Simulation summary

Crystal  Functional  Remark  Calculated E_g of the dielectric [eV]
a-Al0.9Sn0.1O1.55 in contact with 4H-SiC  dielectric-dependent PBE0  a learned potential made the glass  6.028
a-Si0.9Hf0.1O1.45N0.36 in contact with 4H-SiC  dielectric-dependent PBE0  a learned potential made the glass  7.585
a-Sm0.8Sc0.2O1.5 in contact with 4H-SiC  dielectric-dependent PBE0  a learned potential made the glass; 4f levels left out  5.462
a-Ti0.6Ge0.4O2 in contact with GaN  dielectric-dependent PBE0  a learned potential made the glass  5.924
a-Sn0.6Hf0.4O1.45N0.36 in contact with GaN  dielectric-dependent PBE0  a learned potential made the glass  2.698
amorphous Ga0.9Al0.1O1.5 on Si  dielectric-dependent PBE0  a learned potential made the glass; this method failed its lab check  4.931
a-Zr0.6Al0.4O1.1N0.47 in contact with GaN  dielectric-dependent PBE0  a learned potential made the glass  4.071
a-Y0.9Ge0.1O1.55 in contact with SiGe3  dielectric-dependent PBE0  a learned potential made the glass; this method failed its lab check  5.667